Calculated properties

| compound | space group | system | theory | net magnetization [μB per atom] |
|---|---|---|---|---|
| W2CrTe4Se2 | P3m1, trigonal | ferromagnetic | DFT (LDA) | 0.22 |
| MgCo2 | Fd-3m, cubic | parallel (FM) spin order | DFT (LDA) | 0.90 |